Computed values

La3In, (111) film, about 9 Å thick | DFT (PBE) | vacuum work function: 3.1 eV
(100) ThRu2Ge2 surface [I4/mmm], 8.5 Å thick film | DFT (PBEsol) | vacuum work function: 4.3 eV
FeAs4 [C2/c], (001) surface, 20.7 Å film | DFT (PBE) (remark: doubtful) | vacuum work function: 4.8 eV
(001) B1 yttrium antimonide surface, 18.3 Å thick film | DFT (PBE) | vacuum work function: 4.2 eV